Within detailed balance with unit sticking on r2SCAN+rVV10//rev-vdW-DF2, HCHO on Hf/N-terminated HfN(100) (remark: the same calculation in rev-vdW-DF2 missed its lab check on binding energies; the program warned about an electronic state) is found to have a log10 k_des(200 °C) in s⁻¹ of -13.0, a log10 k_des(300 °C) in s⁻¹ of -7.8 and a log10 k_des(400 °C) in s⁻¹ of -4.2.

Within PBE0-D3(BJ) on r2SCAN+rVV10 geometries, the reaction Si-CH3 + H2 → Si-H + CH4 of one molecule with one Si-CH3 bond in hydrogenated amorphous silicon carbide (SiC:H) with 42% H (modelled as Si40C44H60) (at one 1.88 Å bond picked for a low transition state and for a low product, with the attacked Si bonded to 2 C and 2 Si, and the leaving C to 3 H and 1 Si at angles of 108°, 109° and 114° to the bond) (remark: barely checked against measurements; the glass is a bond-switching model; other bonds change too; probably about 0.2 eV too low, to judge by coupled cluster on molecules) is found to have an energy of the transition state with respect to the separated reactants (free molecule and glass) of 2.60 eV and an activation barrier ΔE‡ referenced to the molecule's most stable precursor state at the bond of 2.13 eV.